Computed values

Calculations on ReP3 (Pnma) with DFT (r2SCAN) yield a modulus of rigidity of 139 GPa and a Young's modulus E of 333 GPa.